Computed values

TlInTiF₆ (010) (space group Cm, No. 8), 12.1 Å thin film; r2SCAN+rVV10+SOC (remark: doubtful: it includes the strain energy of another functional's geometry); surface energy per unit area 0.23 J m-2
Pd₂Au₂Ag₃ (001) (space group C2/m, No. 12), 12.5 Å thin film; HISS; computed energy gap 0.00 eV